orthorhombic Ni4HfAsP [No. 65]; LDA (remark: doubtful: it includes the strain energy of another functional's geometry); mixing enthalpy with respect to P42/mnm HfNi4As2 and P42/mnm HfNi4P2 4.779 meV/atom